Crystal	Symmetry	System	Functional	Remark	Result
Hf2ZrTiS8	P3m1	neutral S vacancy (site 8 of 8), 36-atom cell	r²SCANh	doubtful	computed largest spacing between adjacent energy levels near the Fermi level 0.368 eV; total spin magnetic moment of the cell 0.315 μ_B; largest local spin magnetic moment μ_spin 0.088 μ_B
S1 Se2 Zn3	P3m1	bromine at the sulfur position (Br_S) (site 2 of 2), 1 of 8 replaced	DFT (PBEsol)	-	computed largest spacing between adjacent energy levels near the Fermi level 1.183 eV; computed HOMO-LUMO energy gap ΔEHL 0.000 eV